First-principles data

[r2SCAN+D4] CaCu4Zn2 [I4/mmm]: calculated VBM–CBM gap = 0.00 eV
[HSE06] (110)-oriented TiTa2NbC4 surface [P4/mmm], 11.0 Å thick layer: calculated VBM–CBM gap = 0.00 eV
[HSE06] FeIn3 [P4_2/mnm]: calculated VBM–CBM gap = 0.55 eV
[rVV10] HfTaSe2Te2 [C2/m], sheet, 1 layer: calculated VBM–CBM gap = 0.00 eV
[HSE06] (100)-oriented Pd8AgZn2 surface [C2/m], 6.5 Å thick layer: calculated VBM–CBM gap = 0.00 eV
[HSE06] PdAuIn4 [P4/mmm], (101) surface, 3.7 Å film: calculated VBM–CBM gap = 0.00 eV
[PBEsol] (11-20)-oriented YCu2As2 surface [P-3m1], 6.0 Å thick layer: calculated VBM–CBM gap = 0.00 eV
[LDA] RhAuIn4, (101) film, about 7 Å thick ({111} on the underlying cubic axes), with Ga for the outermost In: calculated VBM–CBM gap = 0.00 eV